formula & symmetry & system & method & remark & surface formation energy [J/m^2] \\
\hline
Ga2Hg6Se9(100) slab & P-4n2, No. 118 & - & r²SCAN & - & 0.2 \\
Ga4LaGe2(100) slab & C2, No. 5 & - & r²SCAN & - & 0.6 \\
CrScCoO4(110) slab & Imma, No. 74 & - & r²SCAN & may be polar & 1.5 \\
YAgCs2Br4Cl2(310) slab & I4/mmm, No. 139 & - & r2SCAN+rVV10 & perhaps lowered by a distortion & 0.3 \\
Tl2Ge2O7(001) slab & C2/m, No. 12 & - & r²SCAN & may be polar & 2.0 \\
Al4Zn3Ba4Si16(210) slab & P-43n, No. 218 & - & r²SCAN & - & 0.9 \\
Er2RhSi3 & Fmmm & (112) surface & r2SCAN+rVV10 & - & 1.6 \\
CuRh2Fe(311) slab & Fm-3m, No. 225 & - & r²SCAN & - & 2.4 \\
Ir3PtPb4O14(010) slab & Pmna, No. 53 & - & r²SCAN & perhaps lowered by a distortion & 1.2 \\
Ga5Zn4CsSe12(1-10) slab & P1, No. 1 & - & r2SCAN+rVV10 & - & 0.6 \\
AlGaIn4Li2Sb4Te4(102) slab & P-42m, No. 111 & - & r2SCAN+rVV10 & - & 0.5 \\
SnCa5Te6(01-13) slab & P-3m1, No. 164 & - & r2SCAN+rVV10 & - & 0.5 \\